Computed values

Compound; Space group; Method; Remark; Maximum atomic magnetic moment μ_max [μB]; Magnetisation μ_0M [T]; Absolute DOS spin polarization at E_F [%]; Energy advantage of parallel spin alignment over the best alternative arrangement [meV per magnetic atom]
IrO2; P-3m1, No. 164; r²SCAN; the magnetic order is undecided; 0.18; 0.13; 7; 1.3
Cu5AlO4; R3m, No. 160; r²SCAN; the magnetic order is undecided; 0.38; 0.05; 80; 0.0